Ru-Pt-Ni compound Ru₃Pt₂Ni (Cm)
functional: SevenNet-l3i5 (machine-learned potential)
remark: without LO-TO splitting
highest zone-center phonon frequency: 233 cm⁻¹

Co-In compound CoIn₂ (I4/mcm)
functional: DFT-PBEsol
remark: without LO-TO splitting
highest zone-center phonon frequency: 239 cm⁻¹

YPSe4 (P-1)
functional: rVV10
remark: without LO-TO splitting
highest zone-center phonon frequency: 430 cm⁻¹

francium tin iodide Fr₂SnI₄ (I4/mmm)
functional: DFT-PBEsol
remark: without LO-TO splitting
highest zone-center phonon frequency: 92 cm⁻¹

Ba-Ca-Pd compound BaCa₃Pd (I4mm)
functional: PET-OMat-S (machine-learned potential)
remark: without LO-TO splitting
highest zone-center phonon frequency: 183 cm⁻¹

tin nickel fluoride Sn₂NiF₆ (P-3)
functional: DFT-PBEsol
remark: without LO-TO splitting
highest zone-center phonon frequency: 406 cm⁻¹

Sc-Pt-Cu-Zn compound Sc₄Pt₂CuZn (R-3m)
functional: MACE-MPA-0 (machine-learned potential)
remark: without LO-TO splitting
highest zone-center phonon frequency: 193 cm⁻¹

iron aluminum germanide FeAl₆Ge₂ (P-62m)
functional: DFT-PBEsol
remark: without LO-TO splitting
highest zone-center phonon frequency: 329 cm⁻¹

Ti-Ta-Ru compound Ti₄TaRu₅ (P4/mmm)
functional: MACE-MPA-0 (machine-learned potential)
remark: without LO-TO splitting
highest zone-center phonon frequency: 338 cm⁻¹

ScPtIn2 (I4/mmm)
functional: SevenNet-0 (machine-learned potential)
remark: doubtful: it relaxed to a cell whose proportions differ from the given one's by over 8%; without LO-TO splitting
highest zone-center phonon frequency: 204 cm⁻¹

Ir-Pd compound IrPd₅ (P-6m2)
functional: PET-MAD-S 1.6 (machine-learned potential)
remark: without LO-TO splitting
highest zone-center phonon frequency: 217 cm⁻¹

HfS₂Cl₂ (C2/m)
functional: rev-vdW-DF2
remark: without LO-TO splitting
highest zone-center phonon frequency: 507 cm⁻¹

CuAsSe₂ (Pna2₁)
functional: PET-OMAD-S (machine-learned potential)
remark: doubtful: it relaxed to a cell whose proportions differ from the given one's by over 8%; without LO-TO splitting
highest zone-center phonon frequency: 234 cm⁻¹

InNiBi (F-43m)
functional: DFT (LDA)
remark: without LO-TO splitting
highest zone-center phonon frequency: 149 cm⁻¹

Rh-Pt-Al compound RhPt₄Al₅ (P4/m)
functional: MACE-MPA-0 (machine-learned potential)
remark: doubtful: it relaxed to a cell whose proportions differ from the given one's by over 8%; without LO-TO splitting
highest zone-center phonon frequency: 309 cm⁻¹

Co-Ni-Cu compound Co₄NiCu₂ (R3m)
functional: MACE-MPA-0 (machine-learned potential)
remark: without LO-TO splitting
highest zone-center phonon frequency: 258 cm⁻¹

Zr4TaC4 (I4/m)
functional: DFT-PBEsol
remark: without LO-TO splitting
highest zone-center phonon frequency: 651 cm⁻¹

Ba-Pd-In compound BaPdIn (P2₁3)
functional: DFT-PBEsol
remark: without LO-TO splitting
highest zone-center phonon frequency: 190 cm⁻¹

vanadium rhodium carbide V₂RhC (P6₃/mmc)
functional: DFT-PBEsol
remark: without LO-TO splitting
highest zone-center phonon frequency: 730 cm⁻¹

Ti5Rh4Pd (P4/mmm)
functional: DFT-PBEsol
remark: without LO-TO splitting
highest zone-center phonon frequency: 289 cm⁻¹

Cu2Ge3O8 (C2/m)
functional: DFT-PBEsol
remark: not the ground state; without LO-TO splitting
highest zone-center phonon frequency: 701 cm⁻¹

yttrium scandium nitride YScN₂ (I4₁/amd)
functional: DFT-PBEsol
remark: without LO-TO splitting
highest zone-center phonon frequency: 482 cm⁻¹

Ta-Mo compound Ta₂Mo₉ (P-1)
functional: DFT-PBEsol
remark: doubtful: it relaxed to a cell whose proportions differ from the given one's by over 8%; without LO-TO splitting
highest zone-center phonon frequency: 261 cm⁻¹

yttrium bismuth telluride Y₆Bi₅Te (C2/m)
functional: SevenNet-0 (machine-learned potential)
remark: without LO-TO splitting
highest zone-center phonon frequency: 129 cm⁻¹